| Crystal | Space group | System | Method | DOS near E_F (about ±0.2 eV) [states/eV per atom] | Mean Fermi velocity ⟨v_F⟩ [10⁵ m/s] | Spin polarization near E_F [%] | Largest local spin magnetic moment μ_spin [Bohr magnetons] |
|---|---|---|---|---|---|---|---|
| CoCu | Cmmm | at 5 GPa | LDA | 0.975 | 3.353 | -67.42 | 1.610 |